r2SCAN ΔSCF on r2SCAN+rVV10 geometries gives a Mo atom (in ClMoO2; bonded to 2 O and Cl, and to 3 Au of the surface) of the adsorbed product of the step MoO2Cl2 → MoO2Cl* + Cl* on bare Au(111) (coverage 0.86 per nm²) (remark: not checked against measurements; the real surface's full reconstruction is left out; the product may have lower forms; less sure for a transition metal in a compound) a core-level Mo 3d5/2 binding-energy shift (relative to Mo bonded to 2 O and 2 Cl in gaseous MoO2Cl2, after adding the adsorbate-free surface's work function) of -4.48 eV, an initial-state part of the Mo 3d5/2 shift (relative to Mo bonded to 2 O and 2 Cl in gaseous MoO2Cl2, after adding the adsorbate-free surface's work function) of -0.85 eV and a final-state (screening) part of the Mo 3d5/2 shift (relative to Mo bonded to 2 O and 2 Cl in gaseous MoO2Cl2, after adding the adsorbate-free surface's work function) of -3.63 eV.

DFT-r2SCAN gives cubic gallium antimonide (F-43m) (in shear on (110) along [001], other stresses relaxed) a strain energy (at 1.4% shear strain) of 0.8 meV/atom, a strain energy (at 3.5% shear strain) of 4.8 meV/atom, a strain energy (at 7% shear strain) of 19.1 meV/atom, a strain energy (at 10.5% shear strain) of 42.8 meV/atom, a strain energy (at 14% shear strain) of 75.5 meV/atom and a strain energy (at 17.5% shear strain) of 116.2 meV/atom.

DFT-HSE06 predicts that C on O's site near the interface of amorphous Al2O3 on β-Ga2O3(-201) (3.4 Å into the β-Ga2O3 from interface 1) (remark: one site in one model; a metastable level; this method missed its lab check) has a transition level above valence band of β-Ga2O3 (+1/0) of 3.30 eV and a transition level above valence band of β-Ga2O3 (0/-1) of 2.76 eV.

r2SCAN ΔSCF on r2SCAN+rVV10 geometries predicts that an F atom (in F5W; bonded to W; accepting an H bond from O; one of 4 alike) of the adsorbed product of the step O-H* + WF6 → O-WF5* + HF on OH/H-terminated Ge(100)-(2×1) (one of each per dimer, all OH on the same side of the dimer row) (coverage 0.78 per nm²) (remark: its lab check passed, but had no case like this; the product may have lower forms; less sure, as electrons probably drifted into a level that the hole pulls down) has a core-level F 1s binding energy (from the vacuum level of the adsorbate-free surface, calibrated to one measured line) of 690.25 eV.

DFT-PBEsol gives the [010] step on the (100) surface of cubic platinum (Fm-3m) (unreconstructed, one layer high, from the vicinal (701) surface with terraces 13.7 Å wide, for the Pt atom with 11 neighbours within 3.32 Å) an outward displacement from the bulk site (normal to the vicinal surface) of 0.08 Å, a mean change in its bond lengths from the bulk of -0.1 % and a centre of its occupied d states (relative to the Fermi level) of -3.19 eV.

DD-r2SCAN gives sulfur substituting for oxygen (SO) in β-gallium oxide (on the O site with 3 Ga neighbours at a mean 1.91 Å, net spin 0 μB at charge +2 and 1 μB at charge +1) (remark: a lower electronic state was found; one charge is never the lowest (negative U); one vibration describes it poorly; from an extrapolated curve; such values missed their lab check) a Huang Rhys factor (charge +1, from the geometry of charge +2) of 74.

r2SCAN on HSE06 geometries predicts that the oxygen-aluminum pair (OC–AlC) in diamond (carbon) (charge 0, spin 1/2, about Cs symmetry, nucleus: C with 4 C at 1.48 to 1.55 Å, 1.48 Å from the atom with the most spin, mean of 2 alike) (remark: in a test radical the isotropic part was over 25% off the all-electron value) has an isotropic ¹³C hyperfine coupling a of -27.3 MHz and an axial ¹³C hyperfine coupling b (A∥ = a + 2b) of 1.37 MHz.

ωB97X-D3(BJ) gives gaseous Al(OSi(OH)(OSiH3)2)(CH3CH(CH3)O)(CH3) a dipole moment of 2.54 D.

rev-vdW-DF2 predicts that CO2 adsorbed on Rh(211) with a precoverage of 5.6 CO nm⁻² (1.07 nm² cell) has a longest O-C bond length within the adsorbate of 1.18 Å.

r2SCAN on HSE06 geometries predicts that the zinc-niobium pair (ZnSn–NbSn) in rutile tin dioxide (charge 0, spin 1/2, about Cs symmetry, nucleus: Nb with 6 O at 1.84 to 2.10 Å, part of the defect, 4.91 Å from the atom with the most spin) (remark: not checked against measurements) has a quadrupole coupling eQVzz/h of ⁹³Nb of -31.5 MHz.

r2SCAN+rVV10 gives the band of the bend of OH bonded to two Al (the 2nd highest in wavenumber of 3 such; 2 modes per cell) at the reacting site before the step O-H* + SiPh(OMe)3 → O-SiPh(OMe)2* + MeOH on OH-terminated α-Al2O3(0001) with 15.3 bridging OH nm⁻² (1.4 nm² cell) (remark: such values missed their lab check in r2SCAN+rVV10; less sure, as it couples to atoms that were held) a harmonic wavenumber (intensity-weighted mean) of 807 cm-1 and a harmonic wavenumber with D in place of H of 637 cm-1.

DLPNO-CCSD(T)/CBS//B3LYP-D4 plus ωB97M-V/SMD solvation predicts that the aqueous cleavage of the Si-Si bond of Si(SiH3)(OH)2-SiH3 (a cluster model of silicon) by OH⁻ (1 further explicit water, etchant at 1 mol/L, associative path) (remark: this method missed its lab check; with so few waters the separated reactants lie too high, so the etchant seems too reactive) has a Gibbs energy of the product complex relative to the separated reactants (25 °C) of -139.8 kJ/mol.

r2SCAN on r2SCAN+rVV10 geometries predicts that an F atom (in F3Si; bonded to Si; one of 3 alike) of reacted SiF4 (split into F3Si (on Ge) and F (on Si)) on buckled-dimer Si0.5Ge0.5(100)p(2×2) surface without adsorbates (coverage 0.82 per nm²) (remark: one random arrangement of the alloy; other products may be lower) has a Bader charge of F (ground state) of -0.84 e, a Bader charge of F (with the core hole, counting its charge) of -0.02 e, an adsorbate's gain of Bader electrons with the core hole (which overstates the charge transfer) of 0.44 and a range of the initial-state F 1s shifts over the like atoms (highest less lowest) of 0.10 eV.

DFT-r2SCAN predicts that Cd-doped GaAlAs2 (P-4m2, 1.4×10²¹ cm⁻³, 12.5% of Al sites substituted) (ordered alloy, periodic array of neutral dopants, at the undoped r2SCAN lattice, no spin-orbit coupling) (remark: the same calculation in HSE06 missed its lab check) has a computed change in the band gap (undoped host with as many holes in jellium) of 0.026 eV, a rise of the absorption edge (undoped host with as many holes in jellium) of 0.409 eV, an optical effective mass (undoped host with as many holes in jellium) of 0.514 m_e and a unscreened plasma energy (undoped host with as many holes in jellium) of 1.92 eV.

HSE06 on r2SCAN geometries predicts that a Ga atom (neighbours O at 1.84, 1.85 and 1.87 Å; nearest metal Zn at 2.69 Å; 1.87 Å from the defect) with the most spin in its sphere at an O vacancy holding one H (charge 0; as H on metal; the missing O was bonded to 2 Ga and 1 Zn; nearest metals Zn at 1.7 Å, Ga at 1.9 Å, Ga at 1.9 Å, Ga at 3.1 Å and Zn at 3.3 Å) in amorphous In-Ga-Zn-O (In:Ga:Zn = 1:2:1) (remark: a learned potential made the glass; it may ionize in a larger cell; this form is never the stable one in HSE06) has a net s spin on the atom (in its PAW sphere) of 0.114 electrons, a net p spin on the atom (in its PAW sphere) of 0.096 electrons and a net d spin on the atom (in its PAW sphere) of 0.010 electrons.

harmonic transition-state theory on optB88-vdW//rev-vdW-DF2 predicts that the bond-breaking step CH3CH2I* → CH2CH2I* + H* on oxygen-precovered molybdenum (110), 10.7 O nm⁻² (1.12 nm² cell) (remark: the same calculation in rev-vdW-DF2 missed its lab check on clean surfaces' barriers; the layer has a lower arrangement that the search missed; the barrier may be too high, as the path starts above the reactants' lowest state; the layer rearranges into a higher form than its reference, and a lower one may exist; any barrier to entering the layer is left out; further bonds break past the saddle) has a log10 of the reaction probability per collision from the gas (300 °C, if the layer doesn't block it) of -3.9.

PBEsol ΔSCF on r2SCAN+rVV10 geometries predicts that a C atom (bonded to H and 2 C, and to 2 Ta of the surface) of intact adsorbed acetylacetone (enol) on clean (110) surface of tantalum (coverage 0.81 per nm²) (remark: its lab check passed, but had no case like this) has a core-level C 1s binding energy (from the Fermi level, calibrated to one measured line) of 284.41 eV.

r2SCAN+rVV10 gives the band of the S-H stretch of weakly hydrogen-bonded SH2 bonded to Zn (the lower in wavenumber of 2 such; one mode per cell) at the reacting site after the step S-H* + MoO2Cl2 → S-MoO2Cl* + HCl on zinc-blende ZnS(110), with one H2S for each top Zn, a third of them split into SH and H (1.2 nm² cell) (remark: the product may have lower forms) a harmonic wavenumber of 2397 cm-1 and a harmonic wavenumber with D in place of H of 1723 cm-1.

DFT-r2SCAN gives Ir on Re's site in Re (P63/mmc) (remark: not checked against measurements) a solution energy (against bulk Ir) of -0.89 eV.

DFT-r2SCAN gives the hydrogen-phosphorus pair (H(i)–P(Si)) in alpha-quartz silica (net spin 0 μB at charge 0 and 1 μB at charge -1) (remark: one charge is never the lowest (negative U); this method missed its lab check) a transition level above valence band (0/-1) of 6.31 eV and a transition level below conduction band (0/-1) of 0.30 eV.

r2SCAN-D4//rev-vdW-DF2 predicts that solid Sm(C2H12B2N)3(thf) (C2H12B2N has SMILES [BH3-][N+]([BH3-])(C)C) (molecular crystal, space group Pca21, 8 formula units per primitive cell) (remark: the same calculation in rev-vdW-DF2 missed its lab check on differences between like compounds) has a static sublimation energy (no vibrations) of 116.0 kJ/mol, a sublimation enthalpy at 298 K (estimated as the static energy minus 2RT) of 111.0 kJ/mol and a D4 dispersion part of the static sublimation energy of 79.0 kJ/mol.

harmonic transition-state theory on optB88-vdW//rev-vdW-DF2 predicts that the reaction Ru(PhEt)(chd)* + O* → Ru(chd)* + cyclo[C(CH2CH3)CH(O)CHCHCHCH]* on Ru(10-11) (PhEt: ethylbenzene, chd: 1,3-cyclohexadiene) (remark: the same calculation in rev-vdW-DF2 missed its lab check on barriers; an adsorbed state has a lower form, perhaps behind a barrier; a lower path, on which other bonds change too, may exist; only an estimate, as no saddle converged) has a log10 of the forward rate constant in s⁻¹ (200 °C, per site at unit coverages) of -1.3, a log10 of the forward rate constant in s⁻¹ (300 °C, per site at unit coverages) of 1.3 and a log10 of the forward rate constant in s⁻¹ (400 °C, per site at unit coverages) of 3.2.

r2SCAN+rVV10 gives a surface Zr atom (bonded to 6 O, and to F of the adsorbate; 1.6 Å below the adsorbate-free surface's top heavy atom) beside intact adsorbed octafluorocyclobutane on hydroxyl-covered monoclinic ZrO2(-111) with a bridging OH density of 4.5 × 10¹⁴ cm⁻² (coverage 0.75 per nm²) a shortest bond length Zr-O of 1.98 Å, a longest bond length Zr-O of 2.32 Å and a bond length Zr-F (to the adsorbate) of 2.64 Å.

ωB97M-V//ωB97X-D3(BJ) gives the gas-phase protolysis Ru(acac)2(CO)2 + H2O2 → Ru(acac)(OOH)(CO)2 + Hacac (Hacac: acetylacetone (enol), acac: acetylacetonate) (remark: this method missed its lab check on transition metals' reaction enthalpies) a reaction enthalpy at 298 K of 89.3 kJ/mol, a Gibbs energy of reaction at 100 °C and 1 bar of 78.3 kJ/mol, a Gibbs energy of reaction at 200 °C and 1 bar of 74.6 kJ/mol, a Gibbs energy of reaction at 300 °C and 1 bar of 70.9 kJ/mol and a Gibbs energy of reaction at 400 °C and 1 bar of 67.0 kJ/mol.